First-principles data

monoclinic Ba$_4$Y$_3$LuO$_{10}$ in Cm was studied in DFT-HSE06, where its average distance from Lu to its 4 nearest neighbors equals 2.097 Å and its average distance from Y to its 4 nearest neighbors equals 2.206 Å.